| compound | case | method | remark | result |
|---|---|---|---|---|
| low-cristobalite SiO2(101) carrying 4.9 single silanol (≡Si–OH) sites per nm² | etch step (*O)3SiF + H2O(g) → (*O)2SiF(OH) + *OH (H2O breaking the Si-O back bond; biaxially strained by +4%), 1.76 nm² cell | r2SCAN+rVV10 | the reference surface relaxed to a lower form | zero-point vibrational energy (ZPVE) correction to the barrier height from the adsorbed state -0.10 eV; ZPE(TS) − ZPE(separated reactants) 0.00 eV; zero-point contribution to the adsorption energy of the reactant 0.11 eV; ΔZPE_rxn (separated reactants → product) 0.08 eV |
| (2×1)-reconstructed Si0.5Ge0.5(100) surface with each dimer atom terminated by one hydrogen atom | etch step (*Ge)(*Si)(*SiH)Ge(OH) + H2O(g) + H2O(g) → (*Ge)(*SiH)Ge(OH)2 + *SiH + H2O(g) (H2O breaking the Ge-Si back bond, with a second H2O as the proton's relay), at the Ge that starts bonded to O at 1.81, Si at 2.40, Si at 2.48 and Ge at 2.45 Å, whose 2.40 Å bond breaks, 1.22 nm² cell | r2SCAN+rVV10 | one random arrangement of the alloy | zero-point vibrational energy (ZPVE) correction to the barrier height from the adsorbed state -0.17 eV; ZPE(TS) − ZPE(separated reactants) 0.03 eV; vibrational zero-point term in the energy of co-adsorption of both unreacted molecules 0.19 eV; ZPE contribution to the overall reaction energy (reactants and products both separated) 0.01 eV |
| otherwise unpassivated GaN(10-10) surface | reaction H* + H* → H2(g) (recombinative desorption) at two bonded surface atoms (B-H and N-H), 1.32 nm² cell | r2SCAN+rVV10 | - | change in activation barrier due to zero-point energy -0.18 eV; ΔZPE of reaction (to separated products) -0.30 eV |
| bare rutile SnO2(110) | etch step *OH + *OH → *O + H2O(g) (H2O forming from OH and a neighbouring OH; once the site has reacted with 2 HCl), 1.29 nm² cell | r2SCAN+rVV10 | sensitive to the slab's thickness; the initial surface may have a lower form | zero point correction to the reaction barrier -0.13 eV; ΔZPE of reaction to the separated products -0.13 eV |
| Ge(111) with a single hydrogen atom chemisorbed on each first-layer germanium atom | etch step (*Ge)SiCl3 → *GeCl + SiCl2(g) (SiCl2 leaving), 1.25 nm² cell | r2SCAN+rVV10 | the saddle covers only part of the step | zero point correction to the reaction barrier -0.04 eV |
| otherwise uncovered GaP(110) | reaction SiH3* → SiH2* + H* (decomposition of an adsorbed fragment; the group's H moves to a surface Ga atom that is two bonds from its site, and its Si atom bonds to a surface P atom that is three or more bonds from its site) at two bonded surface atoms (Ga-SiH3 and P-H), 1.25 nm² cell | r2SCAN+rVV10 | - | ΔE_ZPE for the activation barrier -0.05 eV; zero-point correction to the reaction energy 0.00 eV |
| AlN(10-10) surface with one NH2 bonded to each topmost Al atom and one H to each topmost N atom | reaction N-AlMe2* + NH2 → N-AlMe(CH2)* + NH3 (hydrogen abstraction by a radical; following N-H* + AlMe3 → N-AlMe2* + CH4; the grafted Al is bonded to one N and one NH2 of the surface), 0.93 nm² cell | r2SCAN+rVV10 | - | ZPE contribution to Ea (from the adsorbed state) -0.10 eV; zero-point vibrational energy (ZPVE) correction to the adsorption energy prior to reaction 0.08 eV |
| adsorbate-free Cu(111) | reaction WCl4* → WCl3* + Cl* (further dissociation; following WCl5 → WCl4* + Cl*; the grafted W is bonded to seven Cu of the surface), 0.88 nm² cell | r2SCAN+rVV10 | - | change in activation barrier due to zero-point energy -0.01 eV; change in the calculated reaction energy on including ZPE -0.01 eV |
| LiF(100) | ligand transfer F* + PCl3 → Cl* + PFCl2, which hands Cl to a top Li atom (originally bonded to 5 F), 1.18 nm² cell | r2SCAN+rVV10 | the saddle covers only part of the step | ΔE_ZPE for the barrier measured from the adsorbed state -0.01 eV; zero-point correction to the apparent activation barrier, measured from the separated reactants -0.01 eV |
| clean GaAs (110) | reaction AsH3(g) → AsH2* + H* (dissociative adsorption; AsH2 goes to the In atom and H to the As atom) at two bonded surface atoms (bare In and bare As), 1.35 nm² cell | r2SCAN+rVV10 | - | ZPE(TS) − ZPE(adsorbed state) -0.10 eV; ΔZPE of the transition state relative to the separated reactants -0.05 eV; ZPE contribution to the adsorption energy of the precursor state before reaction 0.05 eV; change in zero-point energy from the separated reactants to the product 0.02 eV |
| non-crystalline Si3N4 with areal densities of 4.3 fluorine atoms/nm² and 4.3 NH groups/nm² | etch step H(g) → H (on the site's neighbour N), with none of the surface's bonds parted (the first reaction of H• near the Si-N back bond (to *NH) of (*N)2(*NH)SiF), near the site: one N that starts bonded to H at 1.01, Si at 1.69 and Si at 1.71 Å, 1.16 nm² cell | r2SCAN+rVV10 | one patch of a glass that a learned potential made; one site of one small amorphous model; the surface is metastable, as it has a lower form | zero-point vibrational energy (ZPVE) correction to the barrier height from the adsorbed state 0.04 eV; ZPE(TS) − ZPE(separated reactants) 0.09 eV; zero-point contribution to the adsorption energy of the reactant 0.04 eV |
| OH-covered wurtzite ZnO(0001) with 5.6 bridging OH groups per nm² | reaction OH* + N2H4 → NHNH2* + H2O (surface group's replacement), 1.08 nm² cell | r2SCAN+rVV10 | a more strongly bound state lies off this path; the polar slab has an unscreened field | ZPE(TS) − ZPE(adsorbed state) -0.08 eV; ZPE contribution to the adsorption energy of the precursor state before reaction 0.04 eV |
| (110) surface of MgF2 | ligand transfer F* + GeCl4 → Cl* + GeFCl3, which hands Cl to a top Mg atom (originally bonded to 5 F), 1.58 nm² cell | r2SCAN+rVV10 | the saddle covers only part of the step | ΔE_ZPE for the barrier measured from the adsorbed state -0.01 eV; zero-point correction to the apparent activation barrier, measured from the separated reactants -0.01 eV |
| unpassivated GaAs(110) surface | etch step *AsH2 + *AsH → *As + AsH3(g) (AsH3 forming from AsH2 and a neighbouring AsH; once the site has reacted with 3 HBr), 1.35 nm² cell | r2SCAN+rVV10 | the initial surface may have a lower form | zero point correction to the reaction barrier -0.07 eV |
| clean GaSb (110) | reaction Si2H6(g) → SiH3* + SiH3* (dissociative adsorption; SiH3 goes to the Sb atom and SiH3 to the Ga atom) at two bonded surface atoms (bare Ga and bare Sb), 1.58 nm² cell | r2SCAN+rVV10 | - | ZPE(TS) − ZPE(adsorbed state) -0.05 eV; ΔZPE of the transition state relative to the separated reactants -0.03 eV; ZPE contribution to the adsorption energy of the precursor state before reaction 0.02 eV; change in zero-point energy from the separated reactants to the product 0.01 eV |
| Si(100)-2×1 surface with one NH2 and one H per dimer and all NH2 groups aligned on one side of the row | reaction N-H* + ZrCp(NMe2)3 → N-Zr(C5H5)(NMe2)2* + HNMe2 (first ligand exchange), 1.18 nm² cell | r2SCAN+rVV10 | - | ZPE contribution to Ea (from the adsorbed state) -0.07 eV; zero-point energy of the transition state relative to that of the isolated reactants -0.05 eV; zero-point vibrational energy (ZPVE) correction to the adsorption energy prior to reaction 0.01 eV; zero-point contribution to the reaction energy, with reactants and products each at infinite separation 0.02 eV |